crystal  symmetry  case  method  remark  surface energy γ [J m-2]
CrRbI₃  C2/m  (100) surface plane, film 13.6 angstroms in thickness  HSE12  doubtful: it includes the strain energy of another functional's geometry  0.1
Ni₂Ru₅  R3̄m  (112̄0) surface plane, film 6.6 angstroms in thickness  PET-OMat-S (machine-learned potential)  -  2.5
CoIr  P6̄m2  (112̄0) surface plane, film 5.3 angstroms in thickness  LDA  doubtful: it includes the strain energy of another functional's geometry  3.3
CaCuAs  P-62m  (10-10) surface, 5.8 Å film  r2SCAN  -  1.1
RuTi₂B₂  P4/mbm  (100) surface plane, film 5.8 angstroms in thickness  HSE06  doubtful: it includes the strain energy of another functional's geometry  3.9
GaZn₂Ti₃  P4/mmm  (101) surface plane, film 8.1 angstroms in thickness  PET-MAD-S 1.6 (machine-learned potential)  -  2.1
GaIn₅Mg₄  P1̄  (001) surface plane, film 13.5 angstroms in thickness  r2SCAN+D3(BJ)-ATM  -  0.7
GaAgMgCa  F4̄3m  (110) surface plane, film 12.2 angstroms in thickness  HSE06  doubtful: it includes the strain energy of another functional's geometry  0.7